Computed values

crystal, functional, d(P-C) to the leaving ligand in the reactant [angstrom], overall Wiberg-Mayer bond order between the leaving ligand and the rest of the complex, relaxed force constant of the bond that breaks [N/m], "q_Bader(LG), reactant (LG = leaving group) [e]", electronic dissociation energy to frozen fragments [kJ/mol]
gas-phase reaction PPh3 → PPh2 + Ph, PBE0-D3(BJ), 1.829, 0.95, 298, -0.54, 360
the gas-phase reaction P(CF3)Cl2 → PCl2 + CF3, PBE0-D3(BJ), 1.909, 0.84, 240, -0.49, 264